- C2 Rh1 Ti3 (space group P6₃/mmc): r2SCAN shear modulus 96 GPa, Young's modulus 251 GPa
- Cl2 Ho1 O2 Sc1 (space group P2₁/m): r2SCAN+rVV10 bulk modulus 47 GPa
- As2 Ni2 Sr1 (space group I4/mmm): r2SCAN bulk modulus 66 GPa
- alpha-germanium(II) telluride: LDA formation energy -0.09 eV per atom; vs measured: formation enthalpy = -7.8 kcal/mol (298 K)